Computed values

compound	symmetry	case	method	remark	result
Nb2CN	R-3m, No. 166	(11-20) surface, 9.4-Å-thick slab	DFT-PBE	doubtful: it includes the strain energy of another functional's geometry	surface energy 2.59 J/m²
WMo3N4	P-3m1, No. 164	neutral N-site vacancy (next to 3 Mo and 3 W), 32-atom supercell, elemental reference states	DFT-r2SCAN	-	formation energy 1.32 eV